Formula & Case & Theory & Remark & Thermochemical threshold energy at 0 K [eV] \\
\hline
Rh(OAc)₂ + H⁺ + 2e⁻ channel in the electron ionization of gas-phase RhH(OAc)₂ & - & r2SCAN-D4//ωB97X-D3(BJ) & not checked against measurements & 16.30 \\
the gas-phase ion-pair formation e⁻ + SiCl(OMe) → SiCl⁺ + OCH3⁻ + e⁻ & - & PBE0-D3(BJ)//ωB97X-D3(BJ) & not checked against measurements & 10.63 \\
the gas-phase dissociative ionization e⁻ + OsO2Cl2 → OsOCl2⁺ + O + 2 e⁻ & - & r2SCAN-D4//ωB97X-D3(BJ) & not checked against measurements & 13.97 \\
gas-phase ion-pair formation e⁻ + IrMe(CO) → IrMe⁻ + CO⁺ + e⁻ & - & CCSD(T)//ωB97X-D3(BJ) & not checked against measurements & 15.02 \\
gas-phase ion-pair formation e⁻ + AlH2(NHMe) → AlH(NHMe)⁺ + H⁻ + e⁻ & - & PBE0-D3(BJ)//ωB97X-D3(BJ) & not checked against measurements & 9.70 \\
the gas-phase ion-pair formation e⁻ + WOCl4 → WOCl3⁺ + Cl⁻ + e⁻ & - & ωB97M-V//ωB97X-D3(BJ) & not checked against measurements & 7.33 \\
the gas-phase ion-pair formation e⁻ + GaMe(SiMe3) → GaMe⁺ + SiMe3⁻ + e⁻ & - & ωB97M-V//ωB97X-D3(BJ) & not checked against measurements & 8.11 \\
gas-phase dissociative ionization e⁻ + SiCl4(PMe3) → SiCl4⁺ + PMe3 + 2 e⁻ & - & B2GP-PLYP-D3(BJ)//ωB97X-D3(BJ) & not checked against measurements & 11.60 \\
the gas-phase dissociative electron attachment e⁻ + TiS → Ti + S⁻ & - & r2SCAN-D4//ωB97X-D3(BJ) & not checked against measurements; a ground state's spin is unsure & 3.41 \\
gas-phase electron-impact dissociative ionization e + GeCl(OH)₂ → GeCl(OH)⁺ + OH + 2e & - & r2SCAN-D4//ωB97X-D3(BJ) & not checked against measurements & 12.03 \\
gas-phase dissociative electron attachment e⁻ + SiMe2(vinyl) → SiMe2 + C2H3⁻ & - & B2GP-PLYP-D3(BJ)//ωB97X-D3(BJ) & not checked against measurements & 2.56 \\
dissociative electron attachment to gas-phase TaCl₃Br yielding TaCl₂Br⁻ + Cl & - & r2SCAN-D4//ωB97X-D3(BJ) & not checked against measurements & 3.08 \\
the gas-phase dissociative electron attachment e⁻ + SeH(vinyl) → SeH + C2H3⁻ & - & B2GP-PLYP-D3(BJ)//ωB97X-D3(BJ) & not checked against measurements & 2.47 \\
the gas-phase dissociative ionization e⁻ + RuF4 → RuF3⁺ + F + 2 e⁻ & - & B2GP-PLYP-D3(BJ)//ωB97X-D3(BJ) & not checked against measurements; a ground state's spin is unsure & 14.03 \\
gas-phase dissociative electron attachment e⁻ + InMe(SH) → InMe + SH⁻ & - & CCSD(T)//ωB97X-D3(BJ) & not checked against measurements & -0.49 \\
dissociative electron attachment to gas-phase Ga(OAc)₃ yielding rearranged Ga(OAc)₂⁻ and OAc & - & B2GP-PLYP-D3(BJ)//ωB97X-D3(BJ) & not checked against measurements & 2.33 \\
the gas-phase dissociative ionization e⁻ + B(OEt)2 → B(OEt)⁺ + OEt + 2 e⁻ & - & PBE0-D3(BJ)//ωB97X-D3(BJ) & not checked against measurements; a structure keeps a stray imaginary mode & 12.26 \\
SiH₃⁻ formation through loss of neutral CF₃ in DEA to gaseous SiH₃(CF₃) & - & B2GP-PLYP-D3(BJ)//ωB97X-D3(BJ) & not checked against measurements & 2.31 \\
gas-phase dissociative ionization e⁻ + c-Si5H10 → H9Si5⁺ (SMILES [SiH]1[SiH2][SiH2][SiH2][SiH2]1) + H + 2 e⁻ & parent molecule: cyclopentasilane & B2GP-PLYP-D3(BJ)//ωB97X-D3(BJ) & not checked against measurements & 10.26 \\
gas-phase electron-impact dissociative ionization e + HfF₄(AsH₃) → HfF₄⁺ + AsH₃ + 2e & - & B2GP-PLYP-D3(BJ)//ωB97X-D3(BJ) & not checked against measurements & 14.68 \\
gas-phase dissociative ionization e⁻ + Si(NHSiMe3) → Si⁺ + NHSiMe3 + 2 e⁻ & - & B2GP-PLYP-D3(BJ)//ωB97X-D3(BJ) & not checked against measurements & 12.62 \\
gas-phase electron-impact dissociative ionization e + NbCl₅(AsH₃) → NbCl₅⁺ + AsH₃ + 2e & - & r2SCAN-D4//ωB97X-D3(BJ) & not checked against measurements & 10.37 \\
the gas-phase dissociative ionization e⁻ + MoOCl(OEt) → MoO(OEt)⁺ + Cl + 2 e⁻ & - & B2GP-PLYP-D3(BJ)//ωB97X-D3(BJ) & not checked against measurements & 11.83 \\
gas-phase dissociative ionization e⁻ + AsHMe → AsH + CH3⁺ + 2 e⁻ & - & PBE0-D3(BJ)//ωB97X-D3(BJ) & not checked against measurements & 12.50 \\